Computed values

lithium tetracyanoborate (P-43m, #215) was studied in PBEsol, where its atomic volume equals 17 Å³/atom. Within rev-vdW-DF2, Ar (R-3m) is found to have an E − E_fcc of -0.06 meV per atom. MgCdZnSe₂S (P1, #1) (ordering with P1 symmetry, 50% of pairs unlike) was studied in r2SCAN, where its atomic volume equals 25 Å³/atom. Within PBEsol+U+SOC, Eu₂BiSb₂ (Immm, #71) (uniaxial strain ∥ [010]: +2%) is found to have an average DOS within approximately ±0.2 eV of the Fermi level of 0.472 states/eV per atom, a maximum site-projected spin moment of 6.694 Bohr magnetons and a largest orbital moment magnitude on any atom of 0.040 Bohr magnetons.